[r2SCAN] molybdenum [Im-3m], substitutional-interstitial Ru-N pair (Ru on the Mo site), cell with 108 lattice sites, defect–defect distance 3.55 Å, 2 bridging host atoms, N 6-fold coordinated to Mo: change in the relaxation volume on pairing = 0.0 Å³, largest displacement of a host atom = 0.37 Å, Bader charge of Ru = -0.82 e, shortest Ru-Mo distance = 2.72 Å, displacement of Ru off the lattice site = 0.05 Å, Bader charge of N = -1.51 e
[PBE0-D3(BJ) on r2SCAN+rVV10 geometries] Y2O3 in the amorphous state, reaction Y-O + H2 → Y-H + H-O of one molecule with one Y-O bond, one typical site: 2.49 Å bond, attacked Y with 5 O neighbors, leaving O with 4 Y neighbors, angles to the bond 102°, 114° and 115° (remark: a learned potential made the glass; the molecule falls apart with no barrier): calculated gap of the cell at Γ (in the product) = 5.95 eV
[PBEsol on r2SCAN geometries] Y on Ru's site in amorphous Ru46W28N26, mean over sites (remark: not checked against measurements; a learned potential made the glass; the glass settled further at some sites; only 1 site gave a value; sites were chosen for an easy hop of the host's atom): barrier to hop into a neighbouring Ru vacancy = 0.40 eV
[r2SCAN] Be diffusion along the coincidence interface between Rh (111) and the Al-terminated (0001) face of α-Al2O3, lattices matched 3:1 by surface cells, in-plane rotation 30°, Al2O3 lattice strained to fit by -2.2% and -2.2% (remark: this method missed its lab check; an idealized interface; the cell's two interfaces act on each other across the thin layer): activation energy including any defect formation (along [-101]) = 1.61 eV, activation energy including any defect formation (along [1-21]) = 1.61 eV, activation energy in the easiest direction minus the bulk's = -1.39 eV, activation energy in the easiest direction minus the bulk's, plus the segregation energy = -3.12 eV